Calculated properties

Q: What does binary-encounter-Bethe (BEB) theory on G0W0 levels//ωB97X-D3(BJ) give for gaseous Pb(OH) (name: hydroxolead) (remark: this method missed its lab check; too low, as an outer core shell is left out)?
A: The maximum of the total ionization cross section σ_ion(E) for electron collisions is 6.91 Å².

Task: estimate the binary-encounter-Bethe (BEB) theory on G0W0 levels//ωB97X-D3(BJ) result for gaseous ZrEtCl3 (name: trichloro(ethyl)zirconium) (remark: not checked against measurements).
Answer: maximum of the total ionization cross section σ_ion(E) for electron collisions 20.5 Å² and E(σ_max) for electron-impact ionization 70 eV

Q: What does binary-encounter-Bethe (BEB) theory on G0W0 levels//ωB97X-D3(BJ) give for gaseous Fe(OH)(Me-amd) (name: (N,N'-dimethylacetamidinato)(hydroxo)iron) (remark: not checked against measurements)?
A: The maximum of the total ionization cross section σ_ion(E) for electron collisions is 21.4 Å² and the E(σ_max) for electron-impact ionization is 82 eV.

Task: estimate the binary-encounter-Bethe (BEB) theory on G0W0 levels//ωB97X-D3(BJ) result for gaseous OsMe4 (name: tetramethylosmium) (remark: not checked against measurements).
Answer: maximum of the total ionization cross section σ_ion(E) for electron collisions 22.0 Å² and E(σ_max) for electron-impact ionization 67 eV

Q: What does binary-encounter-Bethe (BEB) theory on G0W0 levels//ωB97X-D3(BJ) give for gaseous Li(OH) (name: hydroxolithium) (remark: this method missed its lab check)?
A: The maximum of the total ionization cross section σ_ion(E) for electron collisions is 4.58 Å².

Q: What does binary-encounter-Bethe (BEB) theory on G0W0 levels//ωB97X-D3(BJ) give for gaseous MoF4Cl2 (name: dichlorotetrafluoromolybdenum) (remark: not checked against measurements)?
A: The maximum of the total ionization cross section σ_ion(E) for electron collisions is 15.0 Å² and the E(σ_max) for electron-impact ionization is 93 eV.

Q: What does binary-encounter-Bethe (BEB) theory on G0W0 levels//ωB97X-D3(BJ) give for gaseous HfF4(OMe2) (name: (dimethyl ether)tetrafluorohafnium) (remark: not checked against measurements)?
A: The maximum of the total ionization cross section σ_ion(E) for electron collisions is 15.6 Å² and the E(σ_max) for electron-impact ionization is 100 eV.

Q: What does binary-encounter-Bethe (BEB) theory on G0W0 levels//ωB97X-D3(BJ) give for gaseous BHF2 (name: difluoroborane) (remark: this method missed its lab check)?
A: The maximum of the total ionization cross section σ_ion(E) for electron collisions is 4.13 Å².

Task: estimate the binary-encounter-Bethe (BEB) theory on Hartree-Fock orbitals with an ωB97M-V threshold result for gaseous Co(OAc)3 (name: tris(acetato)cobalt) (remark: not checked against measurements; its ionization threshold is unsure).
Answer: maximum of the total ionization cross section σ_ion(E) for electron collisions 22.2 Å² and E(σ_max) for electron-impact ionization 98 eV

Q: What does binary-encounter-Bethe (BEB) theory on Hartree-Fock orbitals with an ωB97M-V threshold give for gaseous SiHMeCl (name: chlorohydrido(methyl)silicon) (remark: this method missed its lab check)?
A: The maximum of the total ionization cross section σ_ion(E) for electron collisions is 9.71 Å².

Q: What does binary-encounter-Bethe (BEB) theory on Hartree-Fock orbitals with an ωB97M-V threshold give for gaseous BN (name: boron mononitride) (remark: this method missed its lab check)?
A: The maximum of the total ionization cross section σ_ion(E) for electron collisions is 3.47 Å².

Q: What does binary-encounter-Bethe (BEB) theory on Hartree-Fock orbitals with an ωB97M-V threshold give for gaseous SiMe2(NMe2) (name: (dimethylamido)dimethylsilicon) (remark: this method missed its lab check)?
A: The maximum of the total ionization cross section σ_ion(E) for electron collisions is 17.1 Å².

Task: estimate the binary-encounter-Bethe (BEB) theory on Hartree-Fock orbitals with an ωB97M-V threshold result for gaseous AlH(SiH3) (name: hydrido(silyl)aluminium) (remark: this method missed its lab check).
Answer: maximum of the total ionization cross section σ_ion(E) for electron collisions 9.04 Å²

Task: estimate the binary-encounter-Bethe (BEB) theory on Hartree-Fock orbitals with an ωB97M-V threshold result for gaseous SiMe2(NiPr2) (name: (diisopropylamido)dimethylsilicon) (remark: this method missed its lab check).
Answer: maximum of the total ionization cross section σ_ion(E) for electron collisions 27.1 Å²

Q: What does binary-encounter-Bethe (BEB) theory on G0W0 levels//ωB97X-D3(BJ) give for gaseous SiMe(CF3) (name: methyl(trifluoromethyl)silicon) (remark: this method missed its lab check)?
A: The maximum of the total ionization cross section σ_ion(E) for electron collisions is 11.2 Å².

Task: estimate the binary-encounter-Bethe (BEB) theory on G0W0 levels//ωB97X-D3(BJ) result for gaseous SiMe2(iBu) (name: isobutyldimethylsilicon) (remark: this method missed its lab check).
Answer: maximum of the total ionization cross section σ_ion(E) for electron collisions 22.4 Å²